First-principles data

[r2SCAN molecular dynamics] Br/Si(100)-(2×1) (two Br per dimer, one on each atom), one impact of a neutral 5 eV Cl atom, incident along the surface normal, on a trajectory passing 0.93 Å from the Br atom 2.1 Å above the top and 0.70 Å from the Si atom at the top, substrate at 0 K (remark: one trajectory, not a mean): maximum depth d_max of Cl below the topmost host atom (negative above it) = -3.42 angstrom, distance of closest approach between the projectile and any Br atom = 1.87 angstrom, largest recoil energy imparted to any one silicon atom of the target = 0.23 eV, largest recoil energy imparted to any one bromine atom of the target = 2.50 eV